Calculated properties

CaCu5-type SrPt5 by DFT (PBEsol) => mean density of states in a window of roughly ±0.2 eV centred on E_F 0.595 states/eV per atom
tetragonal LuSbTe [I4/mmm] by mBEEF => mean atomic volume 26.5 Å^3/atom
cubic LiScIrSb [F-43m] by DFT (PBEsol) => bulk modulus B_0 132 GPa
tetragonal MgPt6Si [P4/mmm] by DFT (r2SCAN) => ΔH_f -0.50 eV atom⁻¹
Sc2InSb [R-3m] by hybrid DFT (HSE06) => mean density of states in a window of roughly ±0.2 eV centred on E_F 0.347 states/eV per atom, ⟨v_F⟩ 6.336 10⁵ m/s, G_Hill 28.95 GPa, isotropic Young's modulus in the Voigt–Reuss–Hill (VRH) scheme 74.95 GPa, elastic tensor component C11 92.25 GPa, elastic tensor component C12 36.48 GPa
orthorhombic BaMg2SeS2 [Immm] by DFT (r2SCAN) => hole effective mass (harmonic mean over directions) 0.495 m_0
monoclinic ScBrI2 [C2/m] by PET-OMAD-S+D3(BJ) (machine-learned potential) => ΔH_f -1.69 eV atom⁻¹
TlAlNP [Pmc21] by DFT (r2SCAN) (remark: without LO-TO splitting) => highest Γ-point phonon frequency 753 1/cm
tetragonal MgTeO4 [I-4] by HISS => elastic tensor component C33 19.47 GPa, elastic tensor component C44 5.17 GPa, ν (Hill average) 0.216, longitudinal sound speed in the polycrystalline material 2.795 km s⁻¹, isotropic aggregate V_S 1.682 km s⁻¹, Debye temperature Θ_D from the average sound velocity 194.1 K
rhombohedral Li4AuBr5 [R3m] by DFT (r2SCAN) => hole effective mass (harmonic mean over directions) 1.454 m_0
tetragonal WAl [P4/nmm] by DFT (r2SCAN) => bulk modulus B_0 199 GPa
cubic Cu3BiS4 [P-43m] by SOGGA => mean density of states in a window of roughly ±0.2 eV centred on E_F 0.574 states/eV per atom, G_Hill 14.24 GPa, isotropic Young's modulus in the Voigt–Reuss–Hill (VRH) scheme 40.37 GPa, elastic tensor component C11 99.57 GPa, elastic tensor component C12 72.64 GPa, elastic tensor component C44 14.78 GPa